Simulation summary

* ordered Sc₂CS₀.₅Te₀.₂₅Se₀.₂₅ [No. 44]: PET-OMAD-S (machine-learned potential) vt (polycrystal) 4.288 km/s, elastic Debye temperature θD 562.2 K